Computed values

Compound & Space group & Case & Functional & Remark & Result \\
\hline
SiH₂Cl₂(ads) → SiHCl₂(ads) + H(ads) over Si-precovered (14.4 per nm²) Ru/Si-terminated RuSi(110) of the CsCl type & - & 0.97 nm² cell & RPBE//rev-vdW-DF2 & the reactant is unbound in this method, so this means little & activation barrier from the adsorbed reactant 0.83 eV \\
hexagonal Re & P6₃/mmc & vacancy-mediated migration of bismuth, on Re's site, paired with a vacancy of Re & optB86b-vdW on r2SCAN geometries & not checked against measurements & migration barrier (in all three dimensions) 2.06 eV; top of the highest hop in which the guest moves (above the lowest guest-vacancy pair) 0.71 eV; solute-vacancy binding energy (positive if they attract) 0.86 eV \\
Ge dangling bond (backed by two Si and one Ge) with N in place of the Ge near the interface of SiO2 on relaxed Si0.5Ge0.5(001) & - & 1.4 Å into the Si0.5Ge0.5 from interface 1 & r2SCAN & one site in one model; not checked against measurements & passivation reaction energy (negative if exothermic) exchanging atoms with N2 molecules and Ge (Fermi level at mid-gap of Si0.5Ge0.5) -0.66 eV \\
hexagonal Ti₅Si₃ & P6₃/mcm & vacancy–nitrogen defect pair (V(Ti)–Nᵢ), vacancy on the 6g Ti site, in a hole beside the vacant site & RPBE & not checked against measurements; a lower pair with a displaced host atom isn't counted; probably only metastable against splitting into two defects & formation energy relative to that of N's most stable site (extreme Ti-rich limit, where a native defect costs no energy) 4.07 eV; formation energy relative to that of N's most stable site (extreme Si-rich limit, where a native defect costs no energy) 2.65 eV; formation energy relative to that of N's most stable site (chemical potentials midway between their two extremes) 3.36 eV \\